Crystal  Space group  System  Functional  Result
Ge2SSe3  Cm  -1.2% biaxial strain in the (001) plane  GW (G₀W₀@r2SCAN)  calculated minimum direct band gap 2.811 eV
Au3AgBr3I  Cm  -  r2SCAN+SOC  calculated bandgap energy 2.28 eV